Calculated properties

amorphous InGaZnO4 with a low mass density of 5.53 g cm⁻³, O atom (bonded to 1 In and 2 Ga at 1.81 to 2.18 Å), quenched structure 5, no defects / HSE06 on r2SCAN geometries (remark: such values missed their lab check; a learned potential made the glass; the sign means little, as η is near 1) / ¹⁷O NMR quadrupolar coupling parameter C_Q: -4.20 MHz
In-Ga-Zn oxide (amorphous, 1:1:2 metal atomic ratio), O atom (of a hydroxyl; neighbours Ga at 1.93 Å (which has 4 O), Zn at 2.06 Å (4 O), Zn at 2.23 Å (5 O); H at 0.995 Å; 0.99 Å from the defect) at an O vacancy holding two H (charge +2; as one H on metal and a hydroxyl; the missing O was bonded to 1 In, 1 Ga and 2 Zn; nearest metals In at 2.0 Å, Zn at 2.2 Å, Zn at 2.4 Å, Ga at 2.6 Å and Zn at 3.5 Å) / HSE06 on r2SCAN geometries (remark: such values missed their lab check; a learned potential made the glass; includes a lasting rearrangement of the glass) / ¹⁷O NMR quadrupolar coupling parameter C_Q: -4.80 MHz / quadrupolar asymmetry parameter ηQ: 0.51
amorphous Ga2O3, O atom (bonded to 3 Ga; to 4 Ga without the defect; 1.72 Å from the defect) at an O vacancy (charge +2; the missing O was bonded to 3 Ga; nearest metals Ga at 2.1 Å, Ga at 2.1 Å, Ga at 2.3 Å, Ga at 2.7 Å and Ga at 3.1 Å) / HSE06 on r2SCAN geometries (remark: such values missed their lab check; a learned potential made the glass) / ¹⁷O NMR quadrupolar coupling parameter C_Q: 5.70 MHz
In-Ga-Zn oxide (amorphous, 2:1:2 metal atomic ratio), O atom (bonded to 3 In; 3.49 Å from the defect) at an O vacancy holding two H (charge +2; as one H on metal and a hydroxyl; the missing O was bonded to 1 In, 1 Ga and 2 Zn; nearest metals Zn at 1.8 Å, Zn at 2.0 Å, Ga at 2.2 Å, In at 2.9 Å and Zn at 3.3 Å) / DFT (r2SCAN) (remark: such values missed their lab check; a learned potential made the glass) / ¹⁷O NMR quadrupolar coupling parameter C_Q: 4.09 MHz / quadrupolar asymmetry parameter ηQ: 0.73
In-Ga-Zn oxide (amorphous, 2:1:1 metal atomic ratio), O atom (bonded to 2 In and 1 Zn; 3.35 Å from the defect) at an O vacancy (charge 0; the missing O was bonded to 1 In, 1 Ga and 1 Zn; nearest metals Ga at 1.5 Å, In at 1.9 Å, Zn at 2.5 Å, Ga at 3.4 Å and Zn at 3.5 Å) / LAK on r2SCAN geometries (remark: such values missed their lab check; a learned potential made the glass) / ¹⁷O NMR quadrupolar coupling parameter C_Q: 4.87 MHz
amorphous In-Ga-O with In:Ga = 1:2, O atom (neighbours Ga at 1.96 Å (which has 5 O), In at 2.11 Å (6 O), In at 2.11 Å (6 O); 3.52 Å from the defect) at an O vacancy holding one H (charge -1; as H on metal; the missing O was bonded to 2 In and 1 Ga; nearest metals Ga at 1.5 Å, In at 2.0 Å, In at 2.4 Å, Ga at 3.0 Å and Ga at 3.4 Å) / LAK on r2SCAN geometries (remark: such values missed their lab check; a learned potential made the glass; metals trap two of the electrons, and in HSE06 such forms are almost never as stable as charge +1) / ¹⁷O NMR quadrupolar coupling parameter C_Q: 4.29 MHz / quadrupolar asymmetry parameter ηQ: 0.41
amorphous In-Zn-O with In:Zn = 2:1, O atom (bonded to 1 In and 2 Zn; 3.04 Å from the defect) at interstitial H (charge -1; as H on metal; nearest metals Zn at 1.7 Å, In at 2.0 Å, Zn at 2.7 Å, In at 2.8 Å and In at 3.2 Å) / DFT (r2SCAN) (remark: such values missed their lab check; a learned potential made the glass; usually not the lowest form at this charge) / ¹⁷O NMR quadrupolar coupling parameter C_Q: -4.81 MHz / quadrupolar asymmetry parameter ηQ: 0.81
amorphous In-Ga-Zn oxide (In:Ga:Zn = 2:2:1), O atom (bonded to 1 In and 2 Ga at 1.80 to 2.14 Å), defect-free, quenched sample 6 / DFT (r2SCAN) (remark: such values missed their lab check; a learned potential made the glass) / ¹⁷O NMR quadrupolar coupling parameter C_Q: 5.22 MHz / quadrupolar asymmetry parameter ηQ: 0.37